First-principles data

Crystal; Space group; Case; Functional; Result
Cs2TlCl3; No. 71; at the lattice parameters of Cs2TlBr3; DFT-HSE06; computed band gap 5.07 eV
MgCuPI; No. 25; -; DFT-PBEsol; formation energy -0.28 eV/atom
AlNb2Mo; Immm; -; DFT-r2SCAN; volume 16.8 Å³/atom
Pt2Cu3Al5; No. 123; -; DFT-HSE06; computed band gap 0.00 eV